Computed values

ωB97X-D3(BJ) gives gaseous BCl2(OMe) (name: dichloro(methoxy)borane) a Hirshfeld atomic charge of B of 0.22 e, a Hirshfeld net atomic charge on each chlorine of -0.08 e and a sum of Hirshfeld atomic charges over the OCH3 ligand of -0.06 e.